Computed values

According to r2SCAN meta-GGA, orthorhombic MgHf3Ti2Ni6 [Immm] has a ΔHf of -0.39 eV atom⁻¹.

At the vdW-DF2 level, PuRu3C [Pm-3m] shows a DOS near EF (about ±0.4 eV) of 1.282 states/eV per atom, a spin polarization near EF of 65.31 % and a highest spin magnetic moment among all atomic sites of 4.404 Bohr magnetons.

At the r2SCAN meta-GGA level, the (100) surface of Ta3Mo [C2/m] (9.2 Å film) shows a work function φ of 4.74 eV.

At the HSE06 hybrid DFT level, the (001) surface plane of tetragonal K4InBr5 [I4/m] (6.5 Å thick film) shows a surface energy of 0.09 J/m^2.

At the optPBE-vdW level, the (11-20) surface of BaSrZn2Sn2 [P-3m1] (4.6 Å film) (remark: doubtful: it includes the strain energy of another functional's geometry) shows a surface energy of 0.73 J/m^2.

At the r2SCAN meta-GGA level, the (11-20) surface plane of trigonal La2Pt3NiIn2 [P3m1] (11.4 Å thick film) shows a surface energy of 1.10 J/m^2.

At the DFT (PBEsol) level, the (11-20) surface plane of rhombohedral Fe2CoNi4 [R3m] (6.2 Å thick film) shows a DOS near EF (about ±0.2 eV) of 1.264 states/eV per atom, a spin polarization near EF of -75.70 % and a highest spin magnetic moment among all atomic sites of 2.981 Bohr magnetons.

According to HSE12s, orthorhombic Sn2Se3Te [Pmn2_1] has a calculated minimum direct band gap of 0.290 eV.